{"compound": "Sc3Ti2N4", "space_group": "R-3m, No. 166", "system": "at the lattice parameters of Sc3Zr2N4", "method": "DFT (PBEsol)", "N(E) within ~0.2 eV of EF [states/eV per atom]": 0.453}
{"compound": "LaIrPb2", "space_group": "Cmcm, No. 63", "method": "hybrid DFT (HSE06)", "N(E) within ~0.2 eV of EF [states/eV per atom]": 0.392}
{"compound": "Mn5Ta", "space_group": "P-62m, No. 189", "method": "r2SCAN+rVV10", "N(E) within ~0.2 eV of EF [states/eV per atom]": 0.591, "spin polarisation in the vicinity of the Fermi level [%]": 7.58, "largest local spin magnetic moment μ_spin [μB]": 3.740}
{"compound": "ZrHg2Sb", "space_group": "I-4m2", "system": "-2.4% biaxial strain in the (001) plane, other dimensions held", "method": "DFT-LDA", "N(E) within ~0.2 eV of EF [states/eV per atom]": 0.446, "Fermi velocity averaged over the Fermi surface [10⁵ m/s]": 4.795, "strain energy [meV/atom]": 20.05, "average in-plane normal stress (+ tensile, − compressive) [GPa]": -6.874}
{"compound": "La2NiCd4Ge2", "space_group": "I4/mmm, No. 139", "method": "DFT (r2SCAN)", "N(E) within ~0.2 eV of EF [states/eV per atom]": 0.445}
{"compound": "Rh3Ir", "space_group": "P6_3/mmc, No. 194", "method": "DFT (r2SCAN)", "N(E) within ~0.2 eV of EF [states/eV per atom]": 1.447}
{"compound": "FeNi2Ga", "space_group": "P4/mmm, No. 123", "system": "at p = 5 GPa", "method": "DFT (PBEsol)", "N(E) within ~0.2 eV of EF [states/eV per atom]": 0.891, "Fermi velocity averaged over the Fermi surface [10⁵ m/s]": 1.987, "spin polarisation in the vicinity of the Fermi level [%]": -75.43, "largest local spin magnetic moment μ_spin [μB]": 2.353, "E_MCA (positive: easy axis, negative: easy plane) [meV/atom]": 0.072, "uniaxial magnetocrystalline anisotropy constant Ku (positive for easy axis) [MJ/m³]": 1.051}
{"compound": "CaLaPd2Pb2", "space_group": "P-3m1", "method": "DFT (r2SCAN)", "N(E) within ~0.2 eV of EF [states/eV per atom]": 0.536}
{"compound": "BaZn2Si", "space_group": "Pmmn, No. 59", "method": "r2SCAN+SOC", "N(E) within ~0.2 eV of EF [states/eV per atom]": 0.368, "ΔE (vs. R3m phase) [meV/atom]": 3.32}
{"compound": "Ba2HfBiO6", "space_group": "P-1, No. 2", "system": "under biaxial strain of -2.4% in the (010) plane", "method": "DFT (PBEsol)", "N(E) within ~0.2 eV of EF [states/eV per atom]": 0.247, "strain energy [meV/atom]": 12.69, "average in-plane normal stress (+ tensile, − compressive) [GPa]": -5.507}
{"compound": "BaPtSi3", "space_group": "I4mm, No. 107", "system": "under biaxial strain of -4.5% in the (001) plane", "method": "rMS-RPBEl", "N(E) within ~0.2 eV of EF [states/eV per atom]": 0.270, "strain energy [meV/atom]": 51.61, "average in-plane normal stress (+ tensile, − compressive) [GPa]": -9.734}
{"compound": "PtIn2SnO6", "space_group": "R3", "method": "HSE12", "N(E) within ~0.2 eV of EF [states/eV per atom]": 0.236}
{"compound": "Cr3B4", "space_group": "Immm", "method": "DFT (r2SCAN)", "N(E) within ~0.2 eV of EF [states/eV per atom]": 0.602}
{"compound": "Hf4TiW", "space_group": "Amm2, No. 38", "method": "N12", "N(E) within ~0.2 eV of EF [states/eV per atom]": 1.400}
{"compound": "Ni3Sn4", "space_group": "C2/m, No. 12", "system": "[001]–[010] shear strain: +4.5%", "method": "DFT (r2SCAN)", "N(E) within ~0.2 eV of EF [states/eV per atom]": 0.387, "strain energy [meV/atom]": 6.937, "shear stress τ [GPa]": 2.801}
{"compound": "Ti2VSi2", "space_group": "P4/mbm, No. 127", "method": "SCAN+rVV10", "N(E) within ~0.2 eV of EF [states/eV per atom]": 0.500}
{"compound": "Sc2TiNbGe2", "space_group": "P-4m2, No. 115", "system": "under biaxial strain of +3% in the (001) plane", "method": "DFT (r2SCAN)", "N(E) within ~0.2 eV of EF [states/eV per atom]": 0.614, "strain energy [meV/atom]": 21.28, "average in-plane normal stress (+ tensile, − compressive) [GPa]": 6.191}
{"compound": "Rb2CuNiCl6", "space_group": "P-3m1", "method": "MGGAC", "remark": "doubtful: the average over energy may be far from the value at the Fermi level itself, and can even change the other way", "N(E) within ~0.2 eV of EF [states/eV per atom]": 0.490}
{"compound": "HfZrS3", "space_group": "C2/m", "method": "DFT (PBEsol)", "N(E) within ~0.2 eV of EF [states/eV per atom]": 0.426}
{"compound": "Hf2V2SiGe", "space_group": "I4mm, No. 107", "method": "hybrid DFT (HSE06)", "N(E) within ~0.2 eV of EF [states/eV per atom]": 0.343}
{"compound": "IrMo4Al5", "space_group": "P4/mmm", "method": "vdW-DF3-opt1", "N(E) within ~0.2 eV of EF [states/eV per atom]": 0.625}
{"compound": "AuCu", "space_group": "Pm-3m, No. 221", "system": "at the lattice parameters of PdCu", "method": "r2SCAN-L", "N(E) within ~0.2 eV of EF [states/eV per atom]": 0.284, "Fermi velocity averaged over the Fermi surface [10⁵ m/s]": 11.37}
{"compound": "CaFeSb2", "space_group": "P4/nmm, No. 129", "system": "at p = 2 GPa", "method": "DFT (PBEsol)", "N(E) within ~0.2 eV of EF [states/eV per atom]": 0.692, "largest local spin magnetic moment μ_spin [μB]": 1.530, "uniaxial magnetocrystalline anisotropy constant Ku (positive for easy axis) [MJ/m³]": -0.401, "orbital contribution to the magnetic moment of the most magnetic element [μB]": 0.089}
{"compound": "Zr2Te", "space_group": "Cmcm, No. 63", "system": "under biaxial strain of +3% in the (010) plane, other dimensions fixed", "method": "rMS-RPBEl", "N(E) within ~0.2 eV of EF [states/eV per atom]": 0.726}